Q: What does HSE06 on r²SCAN geometries give for an O atom (bonded to 1 Ga and 2 Zn; to 1 Ga and 3 Zn without the defect; 2.23 Å from the defect) at interstitial H (charge +1; as a hydroxyl; nearest metals Zn at 2.4 Å, Zn at 2.5 Å, In at 2.6 Å, Zn at 2.7 Å and Zn at 3.0 Å) in amorphous In-Ga-Zn oxide (In:Ga:Zn = 1:3:2) (remark: such values missed their lab check; a learned potential made the glass)?
A: The ¹⁷O quadrupolar coupling constant C_Q is 2.79 MHz.

Task: estimate the r²SCAN with semicore states result for an O atom (bonded to 4 Zn at 1.96 to 2.09 Å) in amorphous In-Ga-Zn-O (In:Ga:Zn = 1:1:2) (defect-free quenched configuration #3) (remark: such values missed their lab check; a learned potential made the glass).
Answer: ¹⁷O quadrupolar coupling constant C_Q 4.56 MHz

Q: What does HSE06 on r²SCAN geometries give for an O atom (bonded to 2 In and 2 Zn; to 2 In and 1 Zn without the defect; 2.45 Å from the defect) at an O vacancy holding two H (charge 0; as one H on metal and a hydroxyl; the missing O was bonded to 3 In; nearest metals In at 2.0 Å, In at 2.1 Å, In at 2.3 Å, Zn at 3.0 Å and Zn at 3.2 Å) in amorphous InGaZnO4 (remark: such values missed their lab check; a learned potential made the glass; it may ionize in a larger cell; includes a lasting rearrangement of the glass)?
A: The ¹⁷O quadrupolar coupling constant C_Q is -2.43 MHz.

Task: estimate the HSE06 on r²SCAN geometries result for an O atom (bonded to 3 Ga; 1.76 Å from the defect) at interstitial H (charge -1; as a hydroxyl; nearest metals Ga at 2.4 Å, Ga at 2.4 Å, Ga at 2.5 Å, Ga at 2.8 Å and Ga at 3.2 Å) in Ga₂O₃ (amorphous) (remark: such values missed their lab check; a learned potential made the glass; metals trap two of the electrons, and in HSE06 such forms are almost never as stable as charge +1; includes a lasting rearrangement of the glass).
Answer: ¹⁷O quadrupolar coupling constant C_Q -4.70 MHz

Task: estimate the DFT (r2SCAN) result for an O atom (bonded to 1 In, 1 Ga and 1 Zn; to 1 In, 1 Ga and 2 Zn without the defect; 2.49 Å from the defect) at interstitial H (charge +1; as a hydroxyl; nearest metals Ga at 2.4 Å, Zn at 2.5 Å, Zn at 2.6 Å, Zn at 3.1 Å and Ga at 3.2 Å) in amorphous In-Ga-Zn-O (In:Ga:Zn = 5:1:3) (remark: such values missed their lab check; a learned potential made the glass; includes a lasting rearrangement of the glass).
Answer: ¹⁷O quadrupolar coupling constant C_Q -4.92 MHz and quadrupolar asymmetry 0.81

Task: estimate the r²SCAN with semicore states result for an O atom (bonded to 1 In, 1 Ga and 1 Zn at 1.82 to 2.11 Å) in amorphous In-Ga-Zn-O (In:Ga:Zn = 4:2:3) (defect-free quenched configuration #6) (remark: such values missed their lab check; a learned potential made the glass).
Answer: ¹⁷O quadrupolar coupling constant C_Q 4.43 MHz

Task: estimate the LAK on r²SCAN geometries result for an O atom (bonded to 1 In and 2 Ga at 1.88 to 2.17 Å) in a-InGaO (In:Ga = 1:1) (defect-free quenched configuration #1) (remark: such values missed their lab check; a learned potential made the glass).
Answer: ¹⁷O quadrupolar coupling constant C_Q 4.01 MHz

Task: estimate the LAK on r²SCAN geometries result for an O atom (of a hydroxyl; neighbours In at 2.13 Å (which has 6 O), In at 2.27 Å (6 O), In at 2.30 Å (6 O); H at 1.003 Å; 1.0 Å from the defect) at interstitial H (charge +1; as a hydroxyl; nearest metals In at 2.5 Å, In at 2.7 Å, In at 2.7 Å, In at 2.9 Å and In at 3.0 Å) in a-InGaO (In:Ga = 3:1) (remark: such values missed their lab check; a learned potential made the glass; includes a lasting rearrangement of the glass).
Answer: ¹⁷O quadrupolar coupling constant C_Q -4.12 MHz and quadrupolar asymmetry 0.52